First-principles data

Formula  Case  Method  Remark  Dopant scattering potential for electrons (rms matrix element times cell volume, between states 0.40 Å⁻¹ apart and 0.65 eV from the band edge) [eV Å³]
P6_3mc GaN with a substitutional Zr_Ga concentration of 6.1×10²⁰ cm⁻³ (1.39% of Ga sites)  periodic array of neutral dopants, at the undoped r2SCAN lattice, no spin-orbit coupling  TASK on r²SCAN geometries  not checked against measurements  44